r²SCAN predicts that Ca2Gd2O5 (space group C2/m) has a density of 6.00 g/cm³, an energy above competing phases of 62 meV/atom and a cohesive energy of 6.37 eV/atom. HSE predicts that BaAcTiS₄ (space group No. 129) has a volume of 26.7 Å³/atom. r²SCAN gives Ni₃Cu₃Te (space group No. 12) a volume of 13.9 Å³/atom. r²SCAN gives TaFe₂ (space group No. 227) a bulk modulus of 199 GPa. r²SCAN gives Ba₂Al₂Se₅ (space group No. 61) a formation energy of -1.68 eV/atom. r²SCAN predicts that BaSn2AsN (space group Pc) has a formation energy of -0.42 eV/atom. r²SCAN predicts that Co₃Cd₄Sn₃ (space group No. 229) has a largest atomic moment of 1.45 μB, a magnetisation of 0.04 T, a size of the spin polarisation at Fermi level of 2 % and a lead of parallel spins over the best other order of -23.7 meV per magnetic atom. G₀W₀@r²SCAN, with r²SCAN's spin-orbit correction gives CdAl₂GeAs₄ (space group No. 121) (light: sun, lifetime: 1, gap: G0W0, bands: semilocal) a calculated band gap in the cell of 1.81 eV. r²SCAN predicts that MnNiGe (space group F-43m) has a formation energy of -0.25 eV/atom. HSE gives Na₂CdOF₂ (space group No. 139) a calculated least direct gap of 4.18 eV and a calculated band gap with spin-orbit coupling of 2.02 eV. r²SCAN+U+rVV10 gives Fe₁₈O₂₇·2H₂O (space group No. 5) a calculated band gap of 2.31 eV. r²SCAN gives TiIr₂O₆ (space group No. 12) a largest atomic moment of 0.39 μB, a magnetisation of 0.00 T, a size of the spin polarisation at Fermi level of 0.00 % and a lead of parallel spins over the best other order of -8 meV per magnetic atom.